Calculated properties

KBaAl4Si4 in P4/mmm by DFT-r2SCAN => ρ 2.80 g/cc, energy above the convex hull of competing phases 43 meV per atom, energy of cohesion 3.78 eV/atom, DOS at EF 0.31 per eV per atom
MnSnO4 in P2/c, No. 13 by PET-OMat, quasi-harmonic to first order (on a structure that the potential relaxed and DFT didn't) => average linear thermal expansion coefficient at room temperature (machine-learning potential) 6.9 ppm/K, linear thermal expansivity α averaged over 300–1000 K with a machine-learned force field 8.8 ppm/K, mean Grüneisen constant at room temperature using a machine-learned force field 1.21
LiCuNbBr7 in C2 by r2SCAN+rVV10 => ρ 4.45 g/cc, energy above the convex hull of competing phases 12 meV per atom, energy of cohesion 3.30 eV/atom
ordered Zr1.5Ti0.5Cu in P4mm, No. 99 by DFT-r2SCAN => volume per atom 18 Å³ per atom
NaFe2F6 in C2, No. 5 by r2SCAN+U => ρ 3.60 g/cc, energy above the convex hull of competing phases 16 meV per atom
Ta2OsAl in F-43m, No. 216, no spin by DFT-r2SCAN => formation energy -0.1 eV/atom
ScNiGa in Pnma by DFT-r2SCAN => calculated band gap 0.0 eV
TlOCN in Ima2, No. 46 by DFT-PBE => volume per atom 19 Å³ per atom
Fe5F14 in C2 by r2SCAN+U => formation energy -2.6 eV/atom
Bi2B3O6(PO4) in P1 by DFT-r2SCAN => relative mass loss Δm/m0 for the first O2 release step 3.7 %
SiBr2 in P-1, No. 2 by r2SCAN+D4 => formation energy -0.7 eV/atom
CoTiAs2O6 in I-42d, No. 122 by r2SCAN+U => volume per atom 15 Å³ per atom